Computed values

Task: estimate the r2SCAN meta-GGA result for La2Ru3Ir (R-3m).
Answer: mean Bader charge (La) 1.35 e, mean Bader charge (Ru) -0.53 e and mean Bader charge (Ir) -1.12 e

Q: What does r2SCAN meta-GGA give for Ga2 Rh1 Sn1 (Cmcm)?
A: The mean Bader charge (Rh) is -0.97 e, the mean Bader charge (Ga) is 0.20 e and the mean Bader charge (Sn) is 0.58 e.

Q: What does r2SCAN meta-GGA give for Ag2 Pd9 Pt1 (P4/mmm)?
A: The mean Bader charge (Pd) is -0.01 e, the mean Bader charge (Pt) is -0.20 e and the mean Bader charge (Ag) is 0.15 e.

Q: What does r2SCAN+U give for Co1 F6 Si1 (R-3)?
A: The mean Bader charge (Co) is 1.62 e, the mean Bader charge (Si) is 3.42 e and the mean Bader charge (F) is -0.84 e.

Q: What does r2SCAN meta-GGA give for O3 Pb1 Rb2 (Pnma)?
A: The mean Bader charge (Rb) is 0.85 e, the mean Bader charge (Pb) is 1.91 e and the mean Bader charge (O) is -1.20 e.

Q: What does r2SCAN meta-GGA give for Ca2CuAl2 (Immm)?
A: The mean Bader charge (Ca) is 1.31 e, the mean Bader charge (Cu) is -1.81 e and the mean Bader charge (Al) is -0.40 e.

Task: estimate the r2SCAN+rVV10 result for C3H5Cl3MnN2 (C2/c).
Answer: mean Bader charge (Mn) 1.43 e, mean Bader charge (C) 0.31 e, mean Bader charge (N) -0.84 e, mean Bader charge (H) 0.31 e and mean Bader charge (Cl) -0.74 e

Task: estimate the r2SCAN meta-GGA result for Co2 Ir1 Ni2 (C2/m).
Answer: mean Bader charge (Co) 0.29 e, mean Bader charge (Ni) 0.05 e and mean Bader charge (Ir) -0.69 e

Q: What does r2SCAN meta-GGA give for PrNiGa (Pnma)?
A: The mean Bader charge (Pr) is 1.28 e, the mean Bader charge (Ni) is -0.79 e and the mean Bader charge (Ga) is -0.49 e.

Q: What does r2SCAN meta-GGA give for Sc2CoZn (P4/mmm)?
A: The mean Bader charge (Sc) is 1.44 e, the mean Bader charge (Co) is -1.63 e and the mean Bader charge (Zn) is -1.25 e.

Task: estimate the r2SCAN meta-GGA result for La2 O5 Si1 (C2/c).
Answer: mean Bader charge (La) 2.20 e, mean Bader charge (Si) 3.30 e and mean Bader charge (O) -1.54 e

Q: What does r2SCAN meta-GGA give for Mo4 Nb2 V1 W2 (C2/m)?
A: The mean Bader charge (Nb) is 0.42 e, the mean Bader charge (V) is 0.54 e, the mean Bader charge (W) is -0.34 e and the mean Bader charge (Mo) is -0.17 e.

Task: estimate the r2SCAN+rVV10 result for Ga1 I6 In2 La1 (R3).
Answer: mean Bader charge (La) 1.86 e, mean Bader charge (In) 0.66 e, mean Bader charge (Ga) 0.59 e and mean Bader charge (I) -0.63 e

Task: estimate the r2SCAN meta-GGA result for ZnZr8N4 (I4/m).
Answer: mean Bader charge (Zn) -1.14 e, mean Bader charge (Zr) 1.12 e and mean Bader charge (N) -1.95 e

Task: estimate the r2SCAN meta-GGA result for Co3 La8 Ru1 (Cm).
Answer: mean Bader charge (La) 0.76 e, mean Bader charge (Co) -1.48 e and mean Bader charge (Ru) -1.67 e

Task: estimate the r2SCAN meta-GGA result for Mn2 N1 (C2/m).
Answer: mean Bader charge (Mn) 0.79 e and mean Bader charge (N) -1.58 e

Q: What does r2SCAN meta-GGA give for Ba1 Mg2 Pb2 (P4/nmm)?
A: The mean Bader charge (Ba) is 1.23 e, the mean Bader charge (Mg) is 1.39 e and the mean Bader charge (Pb) is -2.01 e.

Task: estimate the r2SCAN+rVV10 result for Na4PoSe (P4/mmm).
Answer: mean Bader charge (Na) 0.82 e, mean Bader charge (Po) -1.61 e and mean Bader charge (Se) -1.67 e

Task: estimate the r2SCAN meta-GGA result for Ca1 Ga4 Mn1 (Pmma).
Answer: mean Bader charge (Ca) 1.34 e, mean Bader charge (Mn) -0.01 e and mean Bader charge (Ga) -0.33 e

Q: What does r2SCAN meta-GGA give for Ca3 Ga2 Pd7 (R-3m)?
A: The mean Bader charge (Ca) is 1.40 e, the mean Bader charge (Pd) is -0.72 e and the mean Bader charge (Ga) is 0.41 e.

Task: estimate the r2SCAN meta-GGA result for AgCr5S8 (P21/m).
Answer: mean Bader charge (Ag) 0.51 e, mean Bader charge (Cr) 1.39 e and mean Bader charge (S) -0.93 e

Task: estimate the r2SCAN meta-GGA result for La2MgTiO6 (P21/c).
Answer: mean Bader charge (La) 2.15 e, mean Bader charge (Mg) 1.75 e, mean Bader charge (Ti) 2.32 e and mean Bader charge (O) -1.39 e

Task: estimate the r2SCAN meta-GGA result for NbRh5In4 (P4/mmm).
Answer: mean Bader charge (Nb) 1.25 e, mean Bader charge (Rh) -0.78 e and mean Bader charge (In) 0.66 e

Q: What does r2SCAN meta-GGA give for Ag1 Ca2 Pd3 Sb4 (P-4m2)?
A: The mean Bader charge (Ca) is 1.47 e, the mean Bader charge (Pd) is -0.71 e, the mean Bader charge (Ag) is -0.22 e and the mean Bader charge (Sb) is -0.15 e.

Task: estimate the r2SCAN meta-GGA result for V3MnFe2 (P4/mmm).
Answer: mean Bader charge (V) 0.71 e, mean Bader charge (Mn) -0.56 e and mean Bader charge (Fe) -0.79 e

Q: What does r2SCAN+rVV10 give for KNaAl2Br8 (R-3)?
A: The mean Bader charge (K) is 0.90 e, the mean Bader charge (Na) is 0.88 e, the mean Bader charge (Al) is 2.36 e and the mean Bader charge (Br) is -0.81 e.

Q: What does r2SCAN meta-GGA give for Dy1 Li3 Sb2 (P-3m1)?
A: The mean Bader charge (Li) is 0.86 e, the mean Bader charge (Dy) is 1.66 e and the mean Bader charge (Sb) is -2.12 e.

Task: estimate the r2SCAN meta-GGA result for As6 Mn1 Pd1 (C2/m).
Answer: mean Bader charge (Mn) 0.77 e, mean Bader charge (Pd) -0.11 e and mean Bader charge (As) -0.11 e

Task: estimate the r2SCAN meta-GGA result for Al1 Zn1 Zr1 (P63/mmc).
Answer: mean Bader charge (Zr) 1.22 e, mean Bader charge (Zn) -1.55 e and mean Bader charge (Al) 0.33 e

Task: estimate the r2SCAN meta-GGA result for La2PdGe (Amm2).
Answer: mean Bader charge (La) 1.41 e, mean Bader charge (Pd) -1.36 e and mean Bader charge (Ge) -1.45 e

Q: What does r2SCAN+rVV10 give for C10H11Br2CuNO5S (P-1)?
A: The mean Bader charge (N) is -1.26 e, the mean Bader charge (H) is 0.13 e, the mean Bader charge (Cu) is 1.22 e, the mean Bader charge (C) is 0.20 e, the mean Bader charge (O) is -1.31 e and the mean Bader charge (S) is 3.32 e.

Q: What does r2SCAN+rVV10 give for Na2 Sc2 Se6 Zr1 (C2/m)?
A: The mean Bader charge (Na) is 0.86 e, the mean Bader charge (Sc) is 1.81 e, the mean Bader charge (Zr) is 2.09 e and the mean Bader charge (Se) is -1.24 e.